Q: What does r²SCAN give for W2B (I4/mcm)?
A: The density of states within about 0.2 eV of the Fermi level is 0.530 states/eV per atom.

Task: estimate the GGA-PBE result for NbHfCN (P4/mmm).
Answer: density of states within about 0.2 eV of the Fermi level 0.344 states/eV per atom and mean Fermi velocity 8.218 10⁵ m/s